Task: estimate the DFT (LDA) result for Au2SrGe2 (space group I4/mmm).
Answer: density 10.24 g/cm³, E_compound − E_competing phases 9 meV atom⁻¹ and DOS(EF) 0.31 per eV per atom
In the lab, it shows a density of 9.89 g/cm³ (ThCr2Si2 type, X-ray density, X-ray diffraction).